With RPBE//rev-vdW-DF2, we obtain for the conversion of adsorbed HCOOH to adsorbed COOH plus adsorbed hydrogen on Ru(0001) covered beforehand by 0.6 p-cymene per nm² (1.59 nm² cell, cymene: p-cymene) (remark: the clean surface's cell may differ in width) a transition-state energy relative to that on the clean surface, both referenced to the gas phase of 0.03 eV.
With ωB97M-V/SMD//B3LYP-D4, we obtain for the cleavage of the Ge–O bond by H2O2 (O–O bond retained) in water for the Ge(OH)-OGeOH cluster model of GeO (3 additional explicit H₂O, etchant at 1 mol L⁻¹, associative reaction path) (remark: this method missed its lab check) a relative electronic energy of the pre-reactive complex (separated reactants set to zero) of -31.4 kJ mol⁻¹, an electronic energy of the first intermediate (adduct) relative to the separated reactants of -69.6 kJ mol⁻¹, an electronic energy of TS2 (3 H transfers) relative to the separated reactants of -19.6 kJ mol⁻¹, an E_elec rel. to isolated reactants (2nd intermediate, adduct) of -58.9 kJ mol⁻¹ and an E_elec(PC) rel. to isolated reactants of -53.2 kJ mol⁻¹.
With harmonic transition-state theory on optB88-vdW//rev-vdW-DF2, we obtain for the reaction Ni(CH2CHCH2)2* + H* → Ni(CH2CHCH2)* + CH3CHCH2* on Ni-terminated δ-Ni2Si(100) (axes b < a < c) precovered with 7.6 H per nm² (lateral cell area: 1.05 nm²) (remark: the same calculation in rev-vdW-DF2 missed its lab check on clean surfaces' barriers; the layer rearranges into a higher form than its reference, and a lower one may exist; may be too fast, as any rise to the separated fragments isn't counted) a log10 of the forward rate constant in site⁻¹ s⁻¹ at 200 °C and unit coverages of 5.0, a log10 of the forward rate constant in site⁻¹ s⁻¹ at 300 °C and unit coverages of 6.3 and a log10 of the forward rate constant in site⁻¹ s⁻¹ at 400 °C and unit coverages of 7.3.
With HSE06 on r²SCAN geometries, we obtain for an O atom (bonded to 1 In and 2 Zn at 1.94 to 2.12 Å) in non-crystalline In–Ga–Zn oxide with [In]:[Ga]:[Zn] = 5:1:6 (non-defective cell, melt-quench realization 7) (remark: such values missed their lab check; a learned potential made the glass; the sign means little, as η is near 1) a ¹⁷O NMR quadrupolar coupling parameter C_Q of 3.82 MHz.
With CCSD(T)//ωB97X-D3(BJ), we obtain for the gas-phase dissociation LaCl3(NCMe) → LaCl2(NCMe) + Cl (NCMe: acetonitrile) (remark: not checked against measurements) a BDE at 0 K of 5.11 eV.
Calculations on a free-standing (001) slab of antipolar orthorhombic (Pbca) HfO2 with 6 cation layers (Al in the cation layer nearest the surface, 2 Al-for-Hf substitution and 1 missing O per 52 Å² cell, nothing adsorbed, axes of the 10.0 × 5.2 × 5.0 Å cell) with PBEsol on r²SCAN+rVV10 geometries (remark: not checked against measurements) yield a solution energy relative to corundum and monoclinic HfO2 of 0.123 eV per Al and a change in E_vac(dopant side) − E_vac(far side) due to doping of -0.82 eV.
Calculations on the band of the rock of CH3 bonded to N (the 2nd highest in wavenumber of 3 such; 3 modes per cell) at the reacting site after the step La-O-H* + Hf(NMe2)4 → La-O-Hf(NMe2)3* + HNMe2 (earlier: LaCp3 binds at O-H and loses Cp as CpH, then H2O replaces the grafted group's Cp with OH, releasing CpH (twice)) on (101)-oriented alpha-cristobalite SiO2 with 4.9 Q3 Si-OH surface sites per nm² (A_cell = 1.6 nm²) with r²SCAN+rVV10 (remark: such values missed their lab check in r2SCAN+rVV10; other bonds also changed, which the equation doesn't show; the product may have lower forms) yield a lower end of the band's harmonic frequency range of 1149 cm^-1 and a position of the band's highest-lying mode in the harmonic approximation of 1154 cm^-1.
Calculations on the gas-phase protolysis Cu(iPr-amd) + (CH3)3CNH2 → Cu((CH3)3CNH) + HiPr-amd (HiPr-amd: N,N'-diisopropylacetamidine, iPr-amd: N,N'-diisopropylacetamidinate) with ωB97X-D3(BJ) yield a Cu–N interatomic distance for the bond that reacts in the first reactant of 2.02 Å, a MBO of the reacting Cu–N bond in reactant 1 of 0.97, an atomic charge of Cu in the first reactant from Hirshfeld population analysis of 0.36 e, a r(H-N) for the reacting bond of reactant 2 of 1.02 Å and a MBO of the reacting H–N bond in reactant 2 of 0.99.
Calculations on an O atom (bonded to 4 In at 2.07 to 2.28 Å) in indium gallium oxide (amorphous, 2 In per 1 Ga) (non-defective cell, melt-quench realization 6) with HSE06 on r²SCAN geometries (remark: such values missed their lab check; a learned potential made the glass) yield a ¹⁷O NMR quadrupolar coupling parameter C_Q of -3.31 MHz.
Calculations on an O atom (neighbours Zn at 1.89 Å (which has 3 O), Zn at 2.07 Å (4 O), In at 2.29 Å (6 O), In at 2.32 Å (5 O); 2.3 Å from the defect) at an O vacancy (charge 0; the missing O was bonded to 5 Zn; nearest metals Zn at 1.7 Å, Zn at 1.8 Å, Zn at 2.0 Å, Zn at 2.1 Å and Zn at 2.5 Å) in indium zinc oxide (amorphous, 1 In per 2 Zn) with LAK ΔSCF on r²SCAN geometries (remark: not checked against measurements; a learned potential made the glass; it may ionize in a larger cell) yield an O 1s chemical shift in binding energy, referenced to the average of all O sites in the defect-free film of 0.03 eV.
With r2SCAN meta-GGA, we obtain for Be diffusion by exchange with a vacancy in MoC in P-6m2, no. 187 (replacing carbon, with a carbon-site vacancy as its partner) a Bader charge of Be in the lowest-energy configuration of 1.28 e, a μ(Be) in the lowest-energy state of 0 Bohr magnetons, a ground-state relaxation volume of 3.9 Å^3, a minimum Be-C distance in the ground state of 1.73 Å and a minimum Be-Mo distance in the ground state of 2.22 Å.
Calculations on migration of the H atom from a deeper site toward the Al-terminated (100) surface of NiAl (H overlayer of areal density 10.6 nm⁻² (7 atoms per cell), most weakly held atom rising from its optimal site 2.15 to 4.3 Å beneath the surface to its optimal site no more than 2.15 Å beneath it, remainder left adsorbed) with r²SCAN+rVV10 on rescaled rev-vdW-DF2 geometries (remark: not checked against measurements) yield a ZPE-uncorrected overall barrier of 0.58 eV.